Simulation summary

| crystal | case | method | remark | minimum C-Rh distance [angstrom] | Q_Bader of solute C [e] | V_Voronoi(C solute) [Å³] |
|---|---|---|---|---|---|---|
| C interstitial at the asymmetric Σ75 (3 -4 0)/(2 -11 10) grain boundary in fcc Rh (misorientation 52.2°) | site ranked 100 of 141 from the most stable by a learned potential, 0.92 solute atoms per nm² | r²SCAN | it moved off that site as it relaxed | 1.94 | -0.49 | 9.7 |